SSeZn2 (C222), point defect Va_Zn[0], 32-atom supercell under +0.75% (110) biaxial strain ({100} of the parent cubic lattice), pure-element chemical potentials / PET-OMat-S (machine-learned potential) / E_f: 3.5 eV
Pt3Ta (Pmmn), point defect Zn_Pt (site 2 of 2), dopant: Zn, 16.7% / DFT-r2SCAN / average DOS within approximately ±0.4 eV of the Fermi level: 0.411 states/eV per atom